DFT results

Q: What does r²SCAN give for Zn solute at the Σ9(114)[1$\bar{1}$0] STGB in fcc Rh (1 solute atom per 1.23 nm²) (remark: not checked against measurements; the host has moments that may be an artifact; the fracture surfaces are metastable)?
A: The free-surface segregation energy from a substitutional site in bulk Rh (negative if bound) (solute at its most stable site on either fracture surface) is -0.82 eV.

Q: What does r²SCAN give for interfacial Mn at coincident Rh(111)/TiN(001) (one impurity atom per 1.00 nm², near-coincidence match of 16:11 surface cells, in-plane rotation 4.3°, misfit accommodated by straining TiN 2.4% and -0.8%) (remark: not checked against measurements; an idealized interface, with no sites tried inside the TiN; the host has moments that may be an artifact)?
A: The free-surface segregation energy from a substitutional site in bulk Rh (negative if bound) (solute on the TiN fracture surface) is 2.75 eV.